According to harmonic transition-state theory on RPBE//rev-vdW-DF2, the reaction MoO2Cl2* + SiH3* → MoO2Cl* + SiH3Cl* on Mo/Si-terminated tetragonal MoSi2(110) has a log₁₀(k1/s⁻¹), forward step, per site with θ = 1 for each adsorbed reactant, T = 200 °C of 7.3, a log₁₀(k1/s⁻¹), forward step, per site with θ = 1 for each adsorbed reactant, T = 300 °C of 8.4, a log₁₀(k1/s⁻¹), forward step, per site with θ = 1 for each adsorbed reactant, T = 400 °C of 9.2 and a base-10 logarithm of the per-site reverse rate constant in s⁻¹ at 300 °C and unit coverages of 8.4.